Task: estimate the transition-state theory on HSE06-D3(BJ)//r2SCAN+rVV10 result for the reaction B-O-H* + ZrCl4 → B-O-ZrCl3* + HCl (next cycle's ligand exchange; following O-H* + BCl3 → O-BCl2* + HCl and then O-BCl2* + H2O → O-BCl(OH)* + HCl and then O-BCl(OH)* + H2O → O-B(OH)2* + HCl; the grafted B is bonded to one O of the surface) on OH-terminated α-cristobalite SiO2(101) with 4.9 OH nm⁻² as single silanols (periodic cell with a 1.63 nm² cross section) (remark: r2SCAN+rVV10 missed its lab check on barriers; the products lie above the transition state).
Answer: log10(r/s⁻¹) per free site from the gas at 1 Torr and 300 °C 4.3, log10(r/s⁻¹) per free site from the gas at 1 Torr and 400 °C 3.8, log10(k/s⁻¹) from the adsorbed state at 100 °C 3.5, log10(k/s⁻¹) from the adsorbed state at 200 °C 5.5, log10(k/s⁻¹) from the adsorbed state at 300 °C 6.7 and log10(k/s⁻¹) from the adsorbed state at 400 °C 7.6

Q: What does transition-state theory on HSE06-D3(BJ)//r2SCAN+rVV10 with a ωB97M-V cluster correction give for the etch step (*Ge)(*GeF)2GeF + HF(g) → (*GeF)2GeF2 + *GeH (HF breaking the Ge-Ge back bond) on (110) surface of germanium with every outermost atom terminated by a single fluorine atom (periodic slab with a lateral area of 1.36 nm²) (remark: r2SCAN+rVV10 missed its lab check on barriers)?
A: The log10(r/s⁻¹) for barrier crossing per vacant site from the gas at 1 Torr and 25 °C is -18.3, the log10(r/s⁻¹) for barrier crossing per vacant site from the gas at 1 Torr and 250 °C is -9.0, the log10(r/s⁻¹) for barrier crossing per vacant site from the gas at 1 Torr and 600 °C is -4.0, the log10(k/s⁻¹) for barrier crossing from the adsorbed state at 25 °C is -13.3, the log10(k/s⁻¹) for barrier crossing from the adsorbed state at 250 °C is -2.1 and the log10(k/s⁻¹) for barrier crossing from the adsorbed state at 600 °C is 3.9.